DFT results

* amorphous SiO₂ surface at a coverage of 4.1 Si-CH₃ groups per nm², surface O atom (bonded to Si, and to In of the adsorbate; 2.3 Å below the adsorbate-free surface's top heavy atom) beside reacted InMe3 (split into C2H6In (on O) and CH3 (on Si)), surface coverage 0.69 nm⁻²: r2SCAN ΔSCF on r2SCAN+rVV10 geometries (remark: its lab check passed, but had no case like this; one small patch, and a learned potential made the glass; other products may be lower) binding energy Eb of the oxygen 1s level with respect to the vacuum level of the surface without adsorbates (calibrated to one measured line) 535.46 eV, ΔBE(O 1s) vs. the substrate peak -1.88 eV, initial-state term of ΔEB(O 1s) relative to the substrate line -1.30 eV, final-state component of the O 1s CLS (referenced to the substrate line) -0.58 eV
* gas-phase dissociative ionization e⁻ + Sn(hmds) → Sn⁺ + hmds + 2 e⁻, hmds: bis(trimethylsilyl)amido: PBE0-D3(BJ)//ωB97X-D3(BJ) (remark: not checked against measurements) minimum energy thermochemically required for the reaction at 0 K 10.34 eV
* Σ37 (610)[001] symmetric tilt grain boundary in fcc Rh: RPBE (remark: the same calculation in r2SCAN missed its lab check) excess energy of the grain boundary per unit area 1.397 J m⁻²
* monoclinic HfO2 [P21/c], vacancy on O's site, fourfold O site, neutral: PBEsol (remark: a lower structure may have been missed; this charge state may not be the stable one) distance from the vacancy site to its 2 nearest Hf neighbors 2.13 angstrom, vacancy–Hf distance (3rd to 4th nearest Hf atoms) 2.21 angstrom, distance from the vacancy site to its 2 nearest O neighbors 2.50 angstrom, d(vacancy–O) for the 3rd closest O 2.56 angstrom
* otherwise H-terminated Si(111), reaction Br* + H* → HBr(g) (recombinative desorption) at two neighbouring top atoms (Ge-Br and Ge-H), 1.15 nm² surface cell: rev-vdW-DF2//r2SCAN+rVV10 (remark: r2SCAN+rVV10 missed its lab check on barriers) activation energy barrier (Ea) 2.20 eV, reverse reaction barrier relative to the adsorbed product state -0.07 eV, overall energy barrier including desorption (largest rise from any state to a later one) 2.58 eV
* Co substituting for Ru at the Σ5 (310)[001] symmetric tilt grain boundary in CsCl-type RuAl, substituting on the most open Ru site, one solute atom per 0.84 nm²: r²SCAN (remark: not checked against measurements) segregation energy E_seg (zero: solute substituting in bulk RuAl, negative: bound) -0.14 eV
* a-InGaZnO₄ cooled at a rate of 270 × 10¹² K/s, O atom (neighbours Ga at 1.82 Å (which has 3 O), Ga at 1.82 Å (5 O), In at 2.54 Å (6 O); 2.67 Å from the defect) at an O vacancy holding one H (charge -1; as H on metal; the missing O was bonded to 1 In and 2 Ga; nearest metals Ga at 1.7 Å, Ga at 1.8 Å, In at 2.5 Å, Ga at 3.4 Å and Zn at 3.4 Å): r²SCAN (remark: such values missed their lab check; a learned potential made the glass; metals trap two of the electrons, and in HSE06 such forms are almost never as stable as charge +1; includes a lasting rearrangement of the glass; the sign means little, as η is near 1) C_Q (e²qQ/h) of ¹⁷O 3.98 MHz, asymmetry parameter of the nuclear quadrupole interaction 0.98
* copper (Cu) [Fm3̄m], substitutional ruthenium atom: optB86b-vdW on r2SCAN geometries (remark: not checked against measurements) Ru defect formation energy (reference: elemental bulk Ru) 1.04 eV
* 2×1-reconstructed Si(100) with both atoms of each dimer terminated by one H apiece, reaction PH3 → PH2* + H* (opening one of the surface's Si-Si bonds), surface cell area 1.18 nm², p = 10 Pa: transition-state theory on r2SCAN+rVV10 (remark: this method missed its lab check on sticking probabilities) kB T² d ln k/dT for the reaction from the adsorbed state at 250 °C 1.48 eV, log10 of the first-order pre-exponential factor for reaction of the adsorbed species in s⁻¹ at 250 °C 11.4, common logarithm of the forward reaction rate coefficient (per second, from the adsorbed state) at 250 °C -2.9, log10 kr (reverse reaction, kr in s⁻¹) at 250 °C -3.3, log10 of forward reaction events per site per second at 250 °C, disregarding the reverse reaction -11.8
* gaseous CHF2Cl⁺, doublet, cation of: chlorodifluoromethane: ωB97X-D3(BJ) spin population (Hirshfeld) of each fluorine atom 0.00, Hirshfeld Nα − Nβ for the Cl atom 1.00
* S on the Al site at the Σ5 (310)[001] symmetric tilt grain boundary of L1_2 Al₃Sc, with 1.89 solute atoms per square nanometre: r²SCAN d_min(S-Al) 2.29 angstrom, d_min(S-Sc) 2.64 angstrom, dilation normal to the GB plane relative to the clean GB 0.11 angstrom
* the aqueous cleavage of the Si-Si bond of Si(SiH3)(OH)F-SiH3 (a cluster model of silicon) by HF2⁻, 3 further explicit waters, etchant at 1 mol/L, associative path: r2SCAN-D4/SMD//B3LYP-D4 (remark: this method missed its lab check) free energy of activation ΔG_act (25 °C, max. rise from reactants or any prior minimum) 48.0 kJ mol⁻¹, log10 of the Eyring rate constant per bond (s⁻¹) at 25 °C and 1 M etchant 4.4